Relaxed structures from a DFT study of Si on Al's site next to a vacancy of As in AlAs (F-43m)

They can include metastable forms and reference structures, such as a clean host or a free molecule. Learned potentials proposed many of the starting structures, and made any amorphous part.

A periodic cell (Al127As127Si, charge -1, net moment 1 μB), relaxed in DD-r2SCAN (12.1% exact exchange):
255
Lattice="-11.3351 11.3351 11.3351 11.3351 -11.3351 11.3351 11.3351 11.3351 -11.3351" pbc="T T T"
Al 11.334 11.309 -11.309
As 12.74 9.879 -9.878
Al 8.517 11.301 -8.483
Al 11.396 8.4 -8.4
As 7.131 7.061 -7.06
As 9.941 9.873 -7.064
As 12.737 6.937 -6.937
Al 5.686 5.66 -5.66
Al 14.168 8.476 -5.712
Al 5.706 11.297 -5.669
Al 11.343 11.31 -5.657
Al 8.496 14.161 -5.679
Al 8.634 8.368 -5.616
Al 11.987 5.075 -5.074
As 10.115 6.884 -4.256
As 4.255 7.087 -4.257
As 7.148 9.856 -4.267
As 12.758 9.891 -4.25
As 4.273 12.73 -4.259
As 9.917 12.747 -4.259
As 7.083 15.582 -4.256
As 7.099 4.246 -4.245
Si 11.287 3.053 -3.052
Al 13.98 5.682 -3.112
Al 16.946 2.861 -2.86
Al 5.67 2.841 -2.84
Al 8.542 5.672 -2.843
Al 5.686 8.495 -2.84
Al 11.321 8.46 -2.836
Al 2.84 11.336 -2.833
Al 8.504 11.322 -2.84
Al 5.667 14.165 -2.835
Al 2.828 17.003 -2.829
As 12.621 1.555 -1.555
As 15.463 4.313 -1.556
As 1.408 1.405 -1.405
As 7.06 1.409 -1.408
As 18.387 1.439 -1.439
As 9.894 4.182 -1.417
As 4.246 4.253 -1.42
As 1.416 7.087 -1.417
As 7.095 7.072 -1.421
As 12.762 7.068 -1.437
As 4.259 9.913 -1.423
As 9.921 9.915 -1.424
As 7.086 12.746 -1.423
As 1.42 12.755 -1.416
As 4.248 15.582 -1.418
Al 11.314 0.058 -0.058
Al 14.121 2.878 -0.09
Al 16.931 5.662 -0.076
Al 5.65 -0.005 0.005
Al 16.994 0.011 -0.011
Al 2.829 2.836 -0.003
Al 8.476 2.807 0.02
Al 19.82 2.828 -0.007
Al 5.666 5.671 -0.004
Al 11.337 5.652 -0.039
Al 2.833 8.507 0.001
Al 8.5 8.503 -0.009
Al 14.163 8.485 -0.014
Al -0.001 11.342 0.004
Al 5.665 11.338 0
Al 11.334 11.332 -0.006
Al 2.825 14.178 0.015
Al 0.008 16.993 0.025
Al 2.826 19.838 0.005
As 7.084 -1.413 1.414
As 12.744 -1.373 1.374
As 18.417 -1.414 1.415
As 4.24 1.421 1.419
As 9.913 1.414 1.428
As 15.545 1.446 1.357
As 21.241 1.407 1.42
As 1.411 4.251 1.418
As 7.074 4.253 1.422
As 12.744 4.253 1.406
As 18.377 4.259 1.372
As -1.42 7.091 1.421
As 4.25 7.089 1.418
As 9.917 7.07 1.394
As 15.581 7.079 1.408
As 1.418 9.926 1.421
As 7.083 9.919 1.416
As 12.753 9.915 1.41
As -1.414 12.759 1.421
As 4.25 12.753 1.419
As 1.423 15.586 1.445
As -1.394 18.4 1.463
Al 5.663 -2.827 2.828
Al 11.34 -2.809 2.809
Al 2.827 -0.005 2.832
Al 8.498 -0.003 2.839
Al 14.176 0.012 2.81
Al -0.008 2.827 2.833
Al 5.658 2.835 2.838
Al 11.338 2.838 2.831
Al 16.986 2.828 2.802
Al 2.83 5.671 2.834
Al 8.501 5.671 2.83
Al 14.164 5.664 2.825
Al -0.005 8.516 2.842
Al 5.664 8.51 2.838
Al 11.33 8.493 2.819
Al 8.495 11.338 2.836
Al 5.67 14.176 2.829
Al 17.04 -2.85 2.851
Al 2.828 11.35 2.85
Al -0.014 14.171 2.875
Al 2.833 17.047 2.859
Al -2.701 16.951 2.967
As 7.097 -4.237 4.238
As 12.752 -4.235 4.235
As 4.254 -1.404 4.243
As 9.925 -1.412 4.25
As 15.597 -1.417 4.235
As 12.759 1.417 4.245
As 18.415 1.408 4.231
As 15.586 4.245 4.242
As -1.432 4.253 4.236
As 9.918 4.255 4.249
As 12.748 7.084 4.246
As 9.915 9.915 4.245
As 4.275 15.612 4.22
As 1.409 1.413 4.254
As 7.084 1.423 4.252
As 4.244 4.255 4.256
As 1.413 7.09 4.252
As 7.082 7.089 4.251
As -1.418 9.941 4.266
As 4.246 9.927 4.256
As -4.24 12.757 4.263
As 1.427 12.772 4.267
As 7.079 12.759 4.252
As -1.22 15.591 4.451
Al 5.671 -5.648 5.649
Al 11.336 -5.659 5.659
Al 8.505 -2.828 5.665
Al 14.176 -2.828 5.659
Al 5.665 0.003 5.666
Al 11.341 0.006 5.666
Al 2.828 2.83 5.668
Al 8.501 2.84 5.669
Al 14.18 2.825 5.668
Al -0.006 5.666 5.661
Al 5.665 5.673 5.671
Al 11.33 5.674 5.67
Al 17 5.665 5.662
Al -2.834 8.506 5.664
Al 2.829 8.511 5.672
Al 8.476 8.527 5.671
Al 14.165 8.502 5.664
Al 11.331 11.334 5.665
Al 0.002 11.375 5.684
Al 5.596 11.411 5.674
Al -2.793 14.178 5.664
Al 2.645 14.447 5.653
As 4.127 12.892 7.023
As 7.077 -7.077 7.077
As 12.749 -7.082 7.082
As 4.275 -4.219 7.059
As 9.919 -4.249 7.084
As 7.091 -1.406 7.083
As 12.756 -1.415 7.082
As 4.248 1.418 7.089
As 9.922 1.424 7.084
As 12.754 4.249 7.081
As 1.419 4.255 7.086
As 7.083 4.256 7.089
As -1.417 7.086 7.081
As 4.251 7.093 7.09
As 9.903 7.099 7.082
As 15.579 7.08 7.08
As -4.261 9.913 7.082
As 1.408 9.929 7.082
As 12.746 9.917 7.085
As 7.042 9.963 7.076
As 9.914 12.75 7.086
As -1.441 12.752 7.153
Al 11.333 -8.505 8.506
Al 8.496 -5.671 8.496
Al 14.17 -5.662 8.496
Al 5.67 -2.829 8.495
Al 11.335 -2.83 8.5
Al 2.825 -0.015 8.492
Al 8.504 0.008 8.503
Al -0.001 2.829 8.495
Al 5.667 2.835 8.506
Al 11.335 2.84 8.507
Al -2.834 5.667 8.496
Al 2.845 5.668 8.511
Al 8.496 5.679 8.51
Al -5.677 8.497 8.5
Al 0.003 8.505 8.498
Al 5.65 8.533 8.508
Al 11.327 8.503 8.508
Al -2.859 11.316 8.528
Al 8.484 11.342 8.507
Al 2.786 11.426 8.457
As 9.914 -7.086 9.921
As 7.079 -4.252 9.912
As 4.25 -1.418 9.918
As 9.917 -1.415 9.919
As 1.42 1.417 9.916
As 7.086 1.424 9.924
As -1.413 4.251 9.912
As 4.273 4.26 9.94
As 9.917 4.259 9.924
As -4.251 7.083 9.913
As 1.424 7.09 9.918
As 7.08 7.104 9.928
As 12.744 7.082 9.923
As -7.095 9.917 9.915
As -1.422 9.908 9.921
As 9.906 9.915 9.929
As 4.21 9.978 9.89
Al 11.331 -5.664 11.337
Al 8.495 -2.836 11.333
Al 5.665 0 11.333
Al -2.831 2.833 11.327
Al 2.84 2.834 11.335
Al 8.504 2.84 11.349
Al -5.67 5.669 11.332
Al 0.005 5.669 11.33
Al -2.837 8.496 11.339
Al 2.841 8.526 11.324
Al 5.706 5.669 11.373
Al 8.517 8.483 11.37
As -4.244 4.253 12.741
As -7.081 7.093 12.739
As -1.41 7.086 12.748
As 7.083 -1.415 12.752
As -1.418 1.416 12.75
As 4.259 1.423 12.757
As 1.421 4.253 12.751
As 7.148 4.268 12.815
As 4.262 7.101 12.752
Al 8.476 -5.671 14.144
Al 5.664 -2.838 14.16
Al 2.833 0 14.164
Al 8.5 0.009 14.167
Al 0 2.835 14.166
Al 5.686 2.84 14.175
Al -2.83 5.67 14.164
Al 2.841 5.677 14.164
As 7.082 -4.25 15.581
As 4.25 -1.418 15.582
As 1.416 1.417 15.583
As -1.416 4.252 15.584
As 4.255 4.258 15.584
Al 5.666 0.004 17
Al -2.839 2.839 17.006
Al 2.834 2.839 16.997
As 4.246 1.42 18.418
Al 2.829 0.003 19.835
